First-principles data

At the harmonic transition-state theory on RPBE//rev-vdW-DF2 level, CH₃* → CH₂* + H* on Rh(100) shows a log10(k_f/s⁻¹) at 200 °C of 9.7, a log10(k_f/s⁻¹) at 300 °C of 10.3, a log10(k_f/s⁻¹) at 400 °C of 10.7 and a log10(k_rev/s⁻¹) at 300 °C, per site at unit coverages of 8.6.

At the harmonic transition-state theory on RPBE//rev-vdW-DF2 level, the reaction CH3CHC* → CH2CHC* + H* on Ir(100) shows a log10(k_f/s⁻¹) at 200 °C of 4.8, a log10(k_f/s⁻¹) at 300 °C of 6.1, a log10(k_f/s⁻¹) at 400 °C of 7.0 and a log10(k_rev/s⁻¹) at 300 °C, per site at unit coverages of 5.5.

According to harmonic transition-state theory on optB88-vdW//rev-vdW-DF2, the reaction PtF6* + Si(CH3)3* → PtF5* + SiF(CH3)3* on Pt(111) (remark: the same calculation in rev-vdW-DF2 missed its lab check on barriers; the saddle is only one stage's, and another may be higher; a lower minimum lies just before the saddle; DFT didn't follow the whole path) has a base-10 logarithm of the per-site forward rate constant in s⁻¹ at 200 °C and unit coverages of 6.9, a base-10 logarithm of the per-site forward rate constant in s⁻¹ at 300 °C and unit coverages of 7.8 and a base-10 logarithm of the per-site forward rate constant in s⁻¹ at 400 °C and unit coverages of 8.5.

According to harmonic transition-state theory on rev-vdW-DF2, the reaction Al(C2H5)3* → Al(C2H5)2* + C2H5* on Al/Ni-terminated NiAl(110) precovered with 3.0 (EtCp) per nm² (1.64 nm² surface supercell) (remark: this method missed its lab check on clean surfaces' barriers; it may split as it lands; may be too fast, as any rise to the separated fragments isn't counted) has a log10(k_f/s⁻¹) at 200 °C of -5.8, a log10(k_f/s⁻¹) at 300 °C of -2.9 and a log10(k_f/s⁻¹) at 400 °C of -0.9.